Calculated properties

Crystal; System; Functional; Remark; Result
TiO2 with an amorphous structure; reaction Ti-O + CH3OH → Ti-OCH3 + H-O of one molecule with one Ti-O bond, single typical site: bond length 1.96 Å, Ti under attack with 6 O neighbors, departing O with 3 Ti neighbors and angles to the bond of 99° and 102°; PBE0-D3(BJ) on r2SCAN+rVV10 geometries; "a learned potential made the glass; the attacked bond doesn't fully break"; "calculated gap of the cell at Γ (at the transition state) 4.46 eV; calculated gap of the cell at Γ (in the product) 4.75 eV"
amorphous As2Se3; reaction As-Se + H2 → As-H + H-Se of one molecule with one As-Se bond, at one 2.42 Å bond picked as typical, with the attacked As bonded to 3 Se, and the leaving Se to 2 As at an angle of 91° to the bond; PBE0-D3(BJ) on r2SCAN+rVV10 geometries; a learned potential made the glass; "calculated gap of the cell at Γ (before the molecule comes) 2.72 eV; calculated gap of the cell at Γ (with the molecule beside it, before it reacts) 2.71 eV"
LaAlO3 with an amorphous structure; reaction La-O + H2 → La-H + H-O of one molecule with one La-O bond, local geometry of one site picked for a low-energy final state: 2.22 Å bond from the attacked La (6 O ligands) to the leaving O (bound to 3 La, angles to the bond 118° and 127°); PBE0-D3(BJ) on r2SCAN+rVV10 geometries; "a learned potential made the glass; the attacked bond doesn't fully break"; "calculated gap of the cell at Γ (at the transition state) 5.97 eV; calculated gap of the cell at Γ (in the product) 5.40 eV"
Ta2O5 with an amorphous structure; reaction Ta-O + HCl → Ta-Cl + H-O of one molecule with one Ta-O bond, for cleavage of one 1.89 Å bond selected for a low transition-state energy, where the attacked Ta has 5 O neighbors and the departing O has 2 Ta neighbors, with an Ta–O–Ta angle of 160°; r2SCAN+rVV10; a learned potential made the glass; "calculated gap of the cell at Γ (before the molecule comes) 3.66 eV; calculated gap of the cell at Γ (with the molecule beside it, before it reacts) 3.64 eV"